DFT results

Compound & System & Theory & Remark & ¹⁷O quadrupole coupling constant (C_Q) [MHz] \\
\hline
amorphous oxide of Ga and Zn in the atomic ratio 2:1 & O atom (bonded to 1 Ga and 2 Zn; to 2 Ga and 2 Zn without the defect; 2.51 Å from the defect) at an O vacancy holding one H (charge -1; as H on metal; the missing O was bonded to 2 Ga and 2 Zn; nearest metals Ga at 1.1 Å, Ga at 1.7 Å, Zn at 2.5 Å, Ga at 3.2 Å and Zn at 3.4 Å) & HSE06 on r²SCAN geometries & such values missed their lab check; a learned potential made the glass; metals trap two of the electrons, and in HSE06 such forms are almost never as stable as charge +1; includes a lasting rearrangement of the glass & 4.56 \\
amorphous InGaZnO$_4$ quenched at 270 K/ps & O atom (bonded to 1 In, 1 Ga and 1 Zn; to 2 In, 1 Ga and 1 Zn without the defect; 2.23 Å from the defect) at an O vacancy holding one H (charge -1; as H on metal; the missing O was bonded to 1 In and 2 Ga; nearest metals Ga at 1.7 Å, Ga at 1.8 Å, In at 2.5 Å, Ga at 3.4 Å and Zn at 3.4 Å) & LAK on r²SCAN geometries & such values missed their lab check; a learned potential made the glass; metals trap two of the electrons, and in HSE06 such forms are almost never as stable as charge +1; includes a lasting rearrangement of the glass & 5.36 \\